First-principles data

BaCu2SnSe4 (Ama2, No. 40), (001) biaxial strain, ε = -1%; MACE-MPA-0 (machine-learned potential); strain energy: 1.130 meV per atom; mean in-plane stress (negative in compression): -0.670 GPa